Simulation summary

Within DFT-PBEsol, In$_6$SiS (space group No. 187) is found to have a DOS near E$_F$ (about ±0.2 eV) of 0.394 states/eV per atom.
ordered In$_{0.5}$Ga$_{0.5}$P$_{0.5}$As$_{0.5}$ (space group No. 25) (under biaxial strain of +1.5% in the (001) plane) was studied in DFT-PBE, where its elastic strain energy equals 3.000 meV atom⁻¹ and its average in-plane stress (tensile positive) equals 1.318 GPa.